Computed values

- K2TiHF7 in P21/m: r²SCAN shifted to the HSE06 gap onset of direct absorption at 1 per μm 7.25 eV, theoretical onset above band gap 0.03 eV, onset of direct absorption at 10 per μm 7.32 eV, direct absorption at 589 nm 0.00 per μm, efficiency of an ideal solar cell 0.5 μm thick by direct absorption 0.0 %
- ordered Cs0.75Rb0.25H in No. 139: r²SCAN+rVV10 shifted to the HSE06 gap onset of direct absorption at 1 per μm 3.23 eV, theoretical onset above band gap 0.08 eV, onset of direct absorption at 10 per μm 3.88 eV, direct absorption at 589 nm 0.00 per μm, efficiency of an ideal solar cell 0.5 μm thick by direct absorption 2.7 %
- K2NaI3 in No. 71: r²SCAN shifted to the HSE06 gap + SOC onset of direct absorption at 1 per μm 4.54 eV, theoretical onset above band gap 0.04 eV, onset of direct absorption at 10 per μm 5.64 eV, direct absorption at 589 nm 0.00 per μm, efficiency of an ideal solar cell 0.5 μm thick by direct absorption 0.0 %
- C6H8IN3O2 in P-1: r²SCAN+rVV10 shifted to the HSE06 gap onset of direct absorption at 1 per μm 3.32 eV, theoretical onset above band gap 0.02 eV, onset of direct absorption at 10 per μm 3.41 eV, direct absorption at 589 nm 0.00 per μm, efficiency of an ideal solar cell 0.5 μm thick by direct absorption 2.1 %
- TlSb(CO3)2 in C2/c: r²SCAN+rVV10 shifted to the HSE06 gap onset of direct absorption at 1 per μm 4.94 eV, theoretical onset above band gap 0.52 eV, onset of direct absorption at 10 per μm 5.30 eV, direct absorption at 589 nm 0.00 per μm, efficiency of an ideal solar cell 0.5 μm thick by direct absorption 0.0 %
- Rb2NdSmS4 in No. 10: r²SCAN+rVV10 shifted to the HSE06 gap (remark: 4f levels left out) onset of direct absorption at 1 per μm 3.58 eV, theoretical onset above band gap 0.46 eV, onset of direct absorption at 10 per μm 3.70 eV, direct absorption at 589 nm 0.00 per μm, efficiency of an ideal solar cell 0.5 μm thick by direct absorption 0.9 %
- RbNa2Tl3Cl6 in No. 12: r²SCAN+rVV10 shifted to the HSE06 gap onset of direct absorption at 1 per μm 4.42 eV, theoretical onset above band gap 0.23 eV, onset of direct absorption at 10 per μm 4.94 eV, direct absorption at 589 nm 0.00 per μm, efficiency of an ideal solar cell 0.5 μm thick by direct absorption 0.0 %
- RbNa2InF6 in R3: r²SCAN shifted to the HSE06 gap onset of direct absorption at 1 per μm 7.48 eV, theoretical onset above band gap 0.18 eV, onset of direct absorption at 10 per μm 8.05 eV, direct absorption at 589 nm 0.00 per μm, efficiency of an ideal solar cell 0.5 μm thick by direct absorption 0.0 %
- CsK4GaO4 in No. 61: r²SCAN shifted to the HSE06 gap onset of direct absorption at 1 per μm 4.02 eV, theoretical onset above band gap 0.15 eV, onset of direct absorption at 10 per μm 4.68 eV, direct absorption at 589 nm 0.00 per μm, efficiency of an ideal solar cell 0.5 μm thick by direct absorption 0.0 %
- ordered K1.5Na0.5SO3 in No. 164: r²SCAN shifted to the HSE06 gap onset of direct absorption at 1 per μm 6.39 eV, theoretical onset above band gap 0.20 eV, onset of direct absorption at 10 per μm 6.47 eV, direct absorption at 589 nm 0.00 per μm, efficiency of an ideal solar cell 0.5 μm thick by direct absorption 0.0 %
- MnZrNbO6 in No. 102: r²SCAN+U shifted to the HSE06 gap onset of direct absorption at 1 per μm 2.92 eV, theoretical onset above band gap 0.05 eV, onset of direct absorption at 10 per μm 4.29 eV, direct absorption at 589 nm 0.00 per μm, efficiency of an ideal solar cell 0.5 μm thick by direct absorption 3.2 %
- Cs2SiOSe2 in No. 12: r²SCAN+rVV10 shifted to the HSE06 gap onset of direct absorption at 1 per μm 4.16 eV, theoretical onset above band gap 0.28 eV, onset of direct absorption at 10 per μm 4.52 eV, direct absorption at 589 nm 0.00 per μm, efficiency of an ideal solar cell 0.5 μm thick by direct absorption 0.0 %
- Bi3ScMo2O12 in C2/c: r²SCAN shifted to the HSE06 gap onset of direct absorption at 1 per μm 3.91 eV, theoretical onset above band gap 0.04 eV, onset of direct absorption at 10 per μm 3.98 eV, direct absorption at 589 nm 0.00 per μm, efficiency of an ideal solar cell 0.5 μm thick by direct absorption 0.1 %
- Na3Sr2TaO6 in C2/m: r²SCAN shifted to the HSE06 gap onset of direct absorption at 1 per μm 5.52 eV, theoretical onset above band gap 0.21 eV, onset of direct absorption at 10 per μm 5.94 eV, direct absorption at 589 nm 0.00 per μm, efficiency of an ideal solar cell 0.5 μm thick by direct absorption 0.0 %
- Li3W(PO4)2 in C2/m: r²SCAN+U shifted to the HSE06 gap onset of direct absorption at 1 per μm 3.85 eV, theoretical onset above band gap 0.21 eV, onset of direct absorption at 10 per μm 4.01 eV, direct absorption at 589 nm 0.00 per μm, efficiency of an ideal solar cell 0.5 μm thick by direct absorption 0.2 %
- C7H8MnN4O3 in P-1: r²SCAN+rVV10 shifted to the HSE06 gap onset of direct absorption at 1 per μm 3.33 eV, theoretical onset above band gap 0.09 eV, onset of direct absorption at 10 per μm 3.67 eV, direct absorption at 589 nm 0.00 per μm, efficiency of an ideal solar cell 0.5 μm thick by direct absorption 2.1 %
- K2CaP2O6 in No. 12: r²SCAN shifted to the HSE06 gap onset of direct absorption at 1 per μm 7.22 eV, theoretical onset above band gap 0.65 eV, onset of direct absorption at 10 per μm 7.61 eV, direct absorption at 589 nm 0.00 per μm, efficiency of an ideal solar cell 0.5 μm thick by direct absorption 0.0 %
- rhodochrosite (manganese carbonate) in No. 167: r²SCAN+U shifted to the HSE06 gap onset of direct absorption at 1 per μm 5.59 eV, theoretical onset above band gap 0.18 eV, onset of direct absorption at 10 per μm 5.85 eV, direct absorption at 589 nm 0.00 per μm, efficiency of an ideal solar cell 0.5 μm thick by direct absorption 0.0 %
- C10H5ClO3 in No. 2: r²SCAN+rVV10 shifted to the HSE06 gap onset of direct absorption at 1 per μm 3.73 eV, theoretical onset above band gap 0.09 eV, onset of direct absorption at 10 per μm 3.88 eV, direct absorption at 589 nm 0.00 per μm, efficiency of an ideal solar cell 0.5 μm thick by direct absorption 0.5 %
- Al7Se10 in No. 155: r²SCAN+rVV10 shifted to the HSE06 gap onset of direct absorption at 1 per μm 3.25 eV, theoretical onset above band gap 0.21 eV, onset of direct absorption at 10 per μm 4.14 eV, direct absorption at 589 nm 0.00 per μm, efficiency of an ideal solar cell 0.5 μm thick by direct absorption 2.3 %
- K3ScBr6 in No. 14: r²SCAN+rVV10 shifted to the HSE06 gap onset of direct absorption at 1 per μm 4.86 eV, theoretical onset above band gap 0.04 eV, onset of direct absorption at 10 per μm 4.95 eV, direct absorption at 589 nm 0.00 per μm, efficiency of an ideal solar cell 0.5 μm thick by direct absorption 0.0 %
- Cs2BeS2 in No. 14: r²SCAN+rVV10 shifted to the HSE06 gap onset of direct absorption at 1 per μm 4.19 eV, theoretical onset above band gap 0.35 eV, onset of direct absorption at 10 per μm 4.67 eV, direct absorption at 589 nm 0.00 per μm, efficiency of an ideal solar cell 0.5 μm thick by direct absorption 0.0 %
- C4H4N4Cl2 in P21/c: r²SCAN+rVV10 shifted to the HSE06 gap onset of direct absorption at 1 per μm 3.00 eV, theoretical onset above band gap 0.09 eV, onset of direct absorption at 10 per μm 3.03 eV, direct absorption at 589 nm 0.00 per μm, efficiency of an ideal solar cell 0.5 μm thick by direct absorption 4.1 %
- BeFeGe2O6 in No. 15: r²SCAN+U shifted to the HSE06 gap onset of direct absorption at 1 per μm 4.83 eV, theoretical onset above band gap 1.96 eV, onset of direct absorption at 10 per μm 5.66 eV, direct absorption at 589 nm 0.00 per μm, efficiency of an ideal solar cell 0.5 μm thick by direct absorption 0.2 %